4H-carborundum, pair made of N at an interstitial site and H at an interstitial site, 4H polytype, charge +1, spin 1/2, about Cs symmetry, nucleus: C with 4 Si at 1.85 to 1.91 Å, 3.73 Å from the atom with the most spin, mean of 2 alike by r2SCAN on HSE06 geometries (remark: in a test radical the isotropic part was over 25% off the all-electron value) => A_iso(¹³C) 18.7 MHz, dipolar ¹³C hyperfine coupling constant T (A∥ = a_iso + 2T) 5.21 MHz